compound	space group	functional	result
Bi$_3$ScO$_6$	P2$_1$/c	r²SCAN + SOC	spin-splitting energy ΔE (VB) 0.00 meV; k-linear spin-splitting coefficient of the valence band 0.00 eV Å; spin splitting of the conduction band 0.00 meV; coefficient α of the linear-in-k spin splitting in the conduction band 0.00 eV Å
Ba$_4$Bi$_3$F$_{17}$	P1	r²SCAN + SOC	spin-splitting energy ΔE (VB) 0.00 meV; spin splitting of the conduction band 6 meV; coefficient α of the linear-in-k spin splitting in the conduction band 0.06 eV Å
Bi$_4$MgO$_9$	P2/c	r²SCAN + SOC	spin-splitting energy ΔE (VB) 0.00 meV; k-linear spin-splitting coefficient of the valence band 0.00 eV Å; spin splitting of the conduction band 0.00 meV; coefficient α of the linear-in-k spin splitting in the conduction band 0.00 eV Å
Cs$_3$Mo$_2$O$_8$H	C2/m	r²SCAN + SOC	spin-splitting energy ΔE (VB) 0.00 meV; k-linear spin-splitting coefficient of the valence band 0.00 eV Å; spin splitting of the conduction band 0.00 meV; coefficient α of the linear-in-k spin splitting in the conduction band 0.00 eV Å
Ca$_3$Th$_2$ZrN$_6$	C2/m	r²SCAN + SOC	spin-splitting energy ΔE (VB) 0.00 meV; k-linear spin-splitting coefficient of the valence band 0.00 eV Å; spin splitting of the conduction band 0.00 meV; coefficient α of the linear-in-k spin splitting in the conduction band 0.00 eV Å
SrCaYBiO$_6$	P-1	r²SCAN + SOC	spin-splitting energy ΔE (VB) 0.00 meV; k-linear spin-splitting coefficient of the valence band 0.00 eV Å; spin splitting of the conduction band 0.00 meV; coefficient α of the linear-in-k spin splitting in the conduction band 0.00 eV Å
BeSn$_2$F$_6$	C2/c	r²SCAN + SOC	spin-splitting energy ΔE (VB) 0.00 meV; k-linear spin-splitting coefficient of the valence band 0.00 eV Å; spin splitting of the conduction band 0.00 meV; coefficient α of the linear-in-k spin splitting in the conduction band 0.00 eV Å
Na$_6$BeO$_4$	P6$_3$mc	r²SCAN + SOC	spin-splitting energy ΔE (VB) 0.00 meV; spin splitting of the conduction band 0.00 meV
C$_{10}$H$_9$BrCuNS	P-1	r²SCAN + SOC	spin-splitting energy ΔE (VB) 0.00 meV; k-linear spin-splitting coefficient of the valence band 0.00 eV Å; spin splitting of the conduction band 0.00 meV; coefficient α of the linear-in-k spin splitting in the conduction band 0.00 eV Å
SiPN$_3$	Cc	r²SCAN + SOC	spin-splitting energy ΔE (VB) 0.00 meV; spin splitting of the conduction band 0.00 meV
C6H8Na2O11S2	P-1	r²SCAN + SOC	spin-splitting energy ΔE (VB) 0.00 meV; k-linear spin-splitting coefficient of the valence band 0.00 eV Å; spin splitting of the conduction band 0.00 meV; coefficient α of the linear-in-k spin splitting in the conduction band 0.00 eV Å
LiBeF$_3$	C2/c	r²SCAN + SOC	spin-splitting energy ΔE (VB) 0.00 meV; k-linear spin-splitting coefficient of the valence band 0.00 eV Å; spin splitting of the conduction band 0.00 meV; coefficient α of the linear-in-k spin splitting in the conduction band 0.00 eV Å
NaZn$_4$As$_3$	R-3m	r²SCAN + SOC	spin-splitting energy ΔE (VB) 0.00 meV; k-linear spin-splitting coefficient of the valence band 0.00 eV Å; spin splitting of the conduction band 0.00 meV; coefficient α of the linear-in-k spin splitting in the conduction band 0.00 eV Å
ZnBeSi$_2$O$_6$	Ibam	r²SCAN + SOC	spin-splitting energy ΔE (VB) 0.00 meV; k-linear spin-splitting coefficient of the valence band 0.00 eV Å; spin splitting of the conduction band 0.00 meV; coefficient α of the linear-in-k spin splitting in the conduction band 0.00 eV Å
Cs2HgB9Se9	P-1	r²SCAN + SOC	spin-splitting energy ΔE (VB) 0.00 meV; k-linear spin-splitting coefficient of the valence band 0.00 eV Å; spin splitting of the conduction band 0.00 meV; coefficient α of the linear-in-k spin splitting in the conduction band 0.00 eV Å
BaB$_2$C$_2$	I4/mcm	r²SCAN + SOC	spin-splitting energy ΔE (VB) 0.00 meV; k-linear spin-splitting coefficient of the valence band 0.00 eV Å; spin splitting of the conduction band 0.00 meV; coefficient α of the linear-in-k spin splitting in the conduction band 0.00 eV Å
KLaI$_4$	P2/m	r²SCAN + SOC	spin-splitting energy ΔE (VB) 0.00 meV; k-linear spin-splitting coefficient of the valence band 0.00 eV Å; spin splitting of the conduction band 0.00 meV; coefficient α of the linear-in-k spin splitting in the conduction band 0.00 eV Å
Ba$_4$B$_8$TeO$_{19}$	Cc	r²SCAN + SOC	spin-splitting energy ΔE (VB) 2 meV; spin splitting of the conduction band 0.00 meV
Ca4AsSe2Cl	I4/mmm	r²SCAN + SOC	spin-splitting energy ΔE (VB) 0.00 meV; k-linear spin-splitting coefficient of the valence band 0.00 eV Å; spin splitting of the conduction band 0.00 meV; coefficient α of the linear-in-k spin splitting in the conduction band 0.00 eV Å
RaSr$_2$(PO$_4$)$_2$	R-3m	r²SCAN + SOC	spin-splitting energy ΔE (VB) 0.00 meV; k-linear spin-splitting coefficient of the valence band 0.00 eV Å; spin splitting of the conduction band 0.00 meV; coefficient α of the linear-in-k spin splitting in the conduction band 0.00 eV Å
HgCdSe$_2$	Cm	r²SCAN + SOC	spin-splitting energy ΔE (VB) 0.00 meV; k-linear spin-splitting coefficient of the valence band 0.65 eV Å; spin splitting of the conduction band 7 meV; coefficient α of the linear-in-k spin splitting in the conduction band 0.96 eV Å
SrGa$_3$Al$_9$O$_{19}$	P6$_3$/mmc	r²SCAN + SOC	spin-splitting energy ΔE (VB) 0.00 meV; k-linear spin-splitting coefficient of the valence band 0.00 eV Å; spin splitting of the conduction band 0.00 meV; coefficient α of the linear-in-k spin splitting in the conduction band 0.00 eV Å
TaNbO$_5$	Pnma	r²SCAN + SOC	spin-splitting energy ΔE (VB) 0.00 meV; k-linear spin-splitting coefficient of the valence band 0.00 eV Å; spin splitting of the conduction band 0.00 meV; coefficient α of the linear-in-k spin splitting in the conduction band 0.00 eV Å
AgCuRb4As2	C2/m, #12	r²SCAN + SOC	spin-splitting energy ΔE (VB) 0.00 meV; k-linear spin-splitting coefficient of the valence band 0.00 eV Å; spin splitting of the conduction band 0.00 meV; coefficient α of the linear-in-k spin splitting in the conduction band 0.00 eV Å